Formula & Symmetry & System & Theory & Result \\
\hline
MgPd5In2 & I4/mmm & - & r2SCAN meta-GGA & atomic volume 16 Å^3/atom \\
orthorhombic ScRu$_{2}$BP & Cmcm & - & HISS & calculated band-gap energy 0.0 eV \\
Cr2Hf2C3 & R3m & +2% biaxial strain in the (10-10) plane & r2SCAN meta-GGA & out-of-plane strain normal to (10$\bar{1}$0) -1.609 % \\
tetragonal Ga$_{3}$NBi$_{2}$ & P4/mmm & - & r2SCAN meta-GGA & ρ$_{calc}$ 8.553 g/cc; mean distance to the closest neighbouring atom 2.775 Å; a 3.076 Å; lattice constant c 13.16 Å; average distance from the N site to its 8 nearest neighbors 2.499 Å \\
orthorhombic Mn$_{3}$Al$_{2}$B$_{2}$ & Cmmm & magnetic moments reversed on every other (001) plane & r2SCAN meta-GGA & density of states N(E) averaged over approximately E$_{F}$ ± 0.4 eV 0.373 states/eV per atom; largest local spin magnetic moment μ$_{spin}$ 3.044 μ_B \\
rhombohedral Al$_{6}$GaP$_{4}$As$_{3}$ & R3m & (0001) plane strained biaxially by -0.8% & r2SCAN meta-GGA & m$_{h}$* (harmonic average over directions) 0.318 m_0; total energy per atom referenced to zero strain 1.700 meV per atom; half-trace of the in-plane stress tensor (compression negative) -1.576 GPa \\
orthorhombic Ti$_{3}$Sn & Cmcm & strained +3.38% in shear between [100] and [010] & r2SCAN meta-GGA & density of states N(E) averaged over approximately E$_{F}$ ± 0.2 eV 0.932 states/eV per atom; total energy per atom referenced to zero strain 2.151 meV per atom; tangential stress 1.009 GPa \\
AgSeO3 & P21/m, No. 11 & - & GGA-PBEsol & ρ$_{calc}$ 6.430 g/cc; mean distance to the closest neighbouring atom 1.891 Å; a 5.199 Å; b 7.061 Å; lattice constant c 6.746 Å; lattice angle β of the conventional cell 101.6 degrees \\
orthorhombic MnGeO$_{2}$ & Cmc2$_{1}$ & (010) plane strained biaxially by -1% & PBEsol+DMFT & highest long-lived on-site d-electron moment in the paramagnetic (PM) phase 4.764 μ_B; largest instantaneous d-shell magnetic moment 4.789 μ_B \\
rhombohedral V$_{2}$Mn$_{3}$CoSn$_{2}$ & R3m & - & r²SCAN+rVV10 & enthalpy of formation 0.0 eV atom⁻¹ \\
TiReS4 & P-3m1 & at 2 GPa & HSE06 hybrid DFT & calculated band-gap energy 0.0 eV \\
tetragonal PdAgGa$_{2}$ & P4/mmm & - & HSE06 hybrid DFT & atomic volume 16 Å^3/atom \\
Kr & P63/mmc & - & r²SCAN+rVV10 & m$_{h}$* (harmonic average over directions) 1.978 m_0 \\
Ga2In4P5As & P3m1 & - & PET-OMAD-S (machine-learned potential) & bulk modulus 66 GPa \\
rhombohedral Mo$_{6}$Al$_{7}$ & R$\bar{3}$m & ε = +2% along [0001], all other strain components zero & DFT-LDA & calculated band-gap energy 0.0 eV \\
Cd3HgS2Te2 & Pmm2 & - & r2SCAN meta-GGA & m$_{h}$* (harmonic average over directions) 0.183 m_0; VRH shear modulus G 14.32 GPa; Hill Young's modulus E$_{H}$ 39.16 GPa; Poisson's ratio (Hill) 0.367; longitudinal sound velocity v$_{l}$ (polycrystalline) 3.397 km s⁻¹ \\